Calculated properties

1. CoAuInSb (space group P-1): r2SCAN formation energy 0.01 eV atom⁻¹
2. Ta2Lu3N5O2 (space group I4/mmm, No. 139): MACE-MPA-0 (machine-learned potential) formation energy -1.83 eV atom⁻¹
3. PdPt4MgSb (space group P4/mmm, No. 123): PBEsol formation energy -0.46 eV atom⁻¹
4. TaCs2OCl5 (space group I4mm, No. 107): HSE06 formation energy -2.01 eV atom⁻¹
5. C6H10Cl4N4Ni (space group P-1, No. 2): HSE06+D3(BJ) (remark: doubtful: it includes the strain energy of another functional's geometry) formation energy -0.29 eV atom⁻¹
6. NiSi (space group Pmmn, No. 59): r2SCAN formation energy -0.42 eV atom⁻¹ [experimental value: NiSi (Pnma): formation enthalpy -89.6 kJ/mol (298 K)]
7. delta-Al3Pd2: PET-OMat-S (machine-learned potential) formation energy -0.78 eV atom⁻¹
8. InCuAg2S4 (space group Aem2, No. 39): N12 (remark: doubtful: it includes the strain energy of another functional's geometry) formation energy -0.11 eV atom⁻¹
9. Ti7TaN4 (space group P3m1, No. 156): mBEEF (remark: doubtful: it includes the strain energy of another functional's geometry) formation energy -1.30 eV atom⁻¹
10. Ga7InTe2Se6 (space group P3m1, No. 156): LDA (remark: doubtful: it includes the strain energy of another functional's geometry) formation energy -0.43 eV atom⁻¹
11. Al4Cu2MoNb (space group C2, No. 5): LDA (remark: doubtful: it includes the strain energy of another functional's geometry) formation energy -0.16 eV atom⁻¹
12. CBrN (space group P4/nmm, No. 129): PET-MAD-S 1.6+D3(BJ) (machine-learned potential) formation energy 0.37 eV atom⁻¹ [experimental value: CBrN (Pmmn): formation enthalpy 33.58 kcal/mol, or 0.4854 eV/atom (298 K)]
13. ReCuO4 (space group I41cd, No. 110): PBEsol formation energy -1.32 eV atom⁻¹
14. SnW2Se4Te2 (space group P3m1, No. 156): LDA (remark: doubtful: it includes the strain energy of another functional's geometry) formation energy -0.34 eV atom⁻¹
15. Rh2La2MgLiSi4 (space group C222, No. 21): r2SCAN formation energy -0.77 eV atom⁻¹
16. Ba2Al2O5 (space group P4/mmm): TM formation energy -2.90 eV atom⁻¹
17. ZnHgMg2S4 (space group R3m, No. 160): PET-OMat-S (machine-learned potential) formation energy -0.93 eV atom⁻¹
18. MgRb2GeS4 (space group I-42m, No. 121): PBEsol+D3 formation energy -1.18 eV atom⁻¹
19. TaNb2Mo3 (space group I4/mmm): PBEsol formation energy -0.15 eV atom⁻¹
20. Zr2V2Si3 (space group C2/m): N12 (remark: doubtful: it includes the strain energy of another functional's geometry) formation energy -0.74 eV atom⁻¹
21. SnCdTlKTe4 (space group I222, No. 23): PET-OMat-S (machine-learned potential) formation energy -0.49 eV atom⁻¹
22. GaCo3 (space group I4/mmm, No. 139): RPA@PBEsol (remark: doubtful: it includes the strain energy of another functional's geometry) formation energy -0.09 eV atom⁻¹
23. ZnSn2MgTe4 (space group Pmm2, No. 25): SCAN (remark: doubtful: it includes the strain energy of another functional's geometry) formation energy -0.28 eV atom⁻¹
24. Ta2MnSe4 (space group C2/m, No. 12): r2SCAN (remark: doubtful: it includes the strain energy of another functional's geometry) formation energy -0.88 eV atom⁻¹
25. FeRbCs2F6 (space group I4/m, No. 87), FM state: r2SCAN (remark: doubtful: it includes the strain energy of another functional's geometry) formation energy -2.94 eV atom⁻¹
26. ordered Ba0.25Ca0.75S (space group P4/mmm, No. 123): r2SCAN formation energy -2.37 eV atom⁻¹
27. IrV2 (space group Fd-3m, No. 227): BEEF-vdW formation energy -0.30 eV atom⁻¹
28. pyrochlore Sn2Bi2O7 (space group Fd-3m, No. 227): PBEsol formation energy -1.56 eV atom⁻¹
29. Al3Cu2CoHfScLi (space group Pm, No. 6): PET-OMat-S (machine-learned potential) formation energy -0.35 eV atom⁻¹
30. ZnPd3Ca4 (space group Pmm2, No. 25): SevenNet-0 (machine-learned potential) formation energy -0.60 eV atom⁻¹
31. AgMnSi (space group P4/nmm): SevenNet-0 (machine-learned potential) formation energy 0.05 eV atom⁻¹
32. Au2NaK3Sb2 (space group Pm, No. 6): PBEsol+D3 (remark: doubtful: it includes the strain energy of another functional's geometry) formation energy -0.39 eV atom⁻¹